Calculations on interstitial Mg in 3C-SiC (F-43m) (charge +2, no free-carrier scattering, 1e20 defects/cm³) with r²SCAN + T-matrix and Boltzmann transport (remark: this method missed its lab check on dopants that give free carriers; the defect's scattering is probably a little low) yield a mean phonon-defect scattering rate τ⁻¹ at a frequency of 2 THz of 0.15 ns⁻¹, a mean phonon-defect scattering rate τ⁻¹ at a frequency of 3 THz of 0.86 ns⁻¹, a mean phonon-defect scattering rate τ⁻¹ at a frequency of 4 THz of 3.2 ns⁻¹, a mean phonon-defect scattering rate τ⁻¹ at a frequency of 6 THz of 25 ns⁻¹, a mean phonon-defect scattering rate τ⁻¹ at a frequency of 8 THz of 120 ns⁻¹ and a mean phonon-defect scattering rate τ⁻¹ at a frequency of 12 THz of 220 ns⁻¹.
With HSE06 (partly with r²SCAN force constants) + T-matrix and Boltzmann transport, we obtain for a P atom occupying a Ga lattice site (P_Ga) in beta-gallium oxide (C2/m, #12) (tetrahedral Ga site, charge +2, no free-carrier scattering, 1e20 defects/cm³) (remark: the same calculation in r2SCAN missed its lab check on dopants that give free carriers; the defect's scattering is probably a little low; the longest shear waves are probably too slow) a mean phonon-defect scattering rate τ⁻¹ at a frequency of 1 THz of 0.62 ns⁻¹.
Calculations on Ni in an interstitial position (Niᵢ) in 2H-aluminum nitride (charge +2, 2 unpaired electrons, no free-carrier scattering, 1e20 defects/cm³) with HSE06 (partly with r²SCAN force constants) + T-matrix and Boltzmann transport (remark: the same calculation in r2SCAN missed its lab check on dopants that give free carriers; the defect's scattering is probably a little low; leaves out scattering by the defect's spin or reorientation) yield a mean phonon-defect scattering rate τ⁻¹ at a frequency of 2 THz of 0.78 ns⁻¹, a mean phonon-defect scattering rate τ⁻¹ at a frequency of 3 THz of 4.9 ns⁻¹, a mean phonon-defect scattering rate τ⁻¹ at a frequency of 4 THz of 21 ns⁻¹, a mean phonon-defect scattering rate τ⁻¹ at a frequency of 6 THz of 180 ns⁻¹, a mean phonon-defect scattering rate τ⁻¹ at a frequency of 8 THz of 120 ns⁻¹ and a mean phonon-defect scattering rate τ⁻¹ at a frequency of 12 THz of 150 ns⁻¹.
With HSE06 (partly with r²SCAN force constants) + T-matrix and Boltzmann transport, we obtain for Zn in an interstitial position (Znᵢ) in sapphire (alumina) (charge +2, no free-carrier scattering, 1e20 defects/cm³) (remark: the same calculation in r2SCAN missed its lab check on dopants that give free carriers; the defect's scattering is probably a little low) a mean phonon-defect scattering rate τ⁻¹ at a frequency of 2 THz of 1.6 ns⁻¹, a mean phonon-defect scattering rate τ⁻¹ at a frequency of 3 THz of 9.7 ns⁻¹, a mean phonon-defect scattering rate τ⁻¹ at a frequency of 4 THz of 92 ns⁻¹, a mean phonon-defect scattering rate τ⁻¹ at a frequency of 6 THz of 180 ns⁻¹, a mean phonon-defect scattering rate τ⁻¹ at a frequency of 8 THz of 200 ns⁻¹ and a mean phonon-defect scattering rate τ⁻¹ at a frequency of 12 THz of 190 ns⁻¹.
With HSE06 (partly with r²SCAN force constants) + T-matrix and Boltzmann transport, we obtain for Mg on B's site in cubic BAs (F-43m) (charge -1, no free-carrier scattering, 1e20 defects/cm³) (remark: the same calculation in r2SCAN missed its lab check on dopants that give free carriers) a mean phonon-defect scattering rate τ⁻¹ at a frequency of 1.5 THz of 0.66 ns⁻¹, a mean phonon-defect scattering rate τ⁻¹ at a frequency of 2 THz of 2.6 ns⁻¹, a mean phonon-defect scattering rate τ⁻¹ at a frequency of 3 THz of 120 ns⁻¹, a mean phonon-defect scattering rate τ⁻¹ at a frequency of 4 THz of 110 ns⁻¹, a mean phonon-defect scattering rate τ⁻¹ at a frequency of 6 THz of 83 ns⁻¹ and a mean phonon-defect scattering rate τ⁻¹ at a frequency of 8 THz of 60 ns⁻¹.